Simulation summary

PbTiO3 (Cmcm) by hybrid DFT (HSE06) → electronic permittivity 6.33, lowest optical vibration at Γ -93 cm⁻¹, highest vibration at Γ, with the longitudinal shift 831 cm⁻¹; vs lab value: PbTiO3 (P4mm): electronic permittivity = 6.25
tetragonal Ge1 S2 (I-42d) by hybrid DFT (HSE06) → net moment 0.00 μB/atom
monoclinic As1 O6 Ta1 Te1 (P2$_1$) by r²SCAN+rVV10 → density 6.06 g/cm³, energy above competing phases 27 meV/atom, cohesive energy 5.38 eV/atom
monoclinic Ga2 Ge3 O9 (Cm), temperature: 300 by Boltzmann equation in the hybrid HSE06 → mean lattice thermal conductivity at 300 K by the Boltzmann equation in HSE06 19.03 W/(m K), lattice thermal conductivity in HSE06 at 300 K in the worst direction 8.90 W/(m K), ratio of the best direction's lattice thermal conductivity to the worst's at 300 K by the Boltzmann equation in HSE06 3.54, mean width of the phonons, as a share of their frequency, at 300 K by the Boltzmann equation in HSE06 1.07 %, share of the lattice thermal conductivity that is tunnelling between modes at 300 K by the Boltzmann equation in HSE06 2.13 %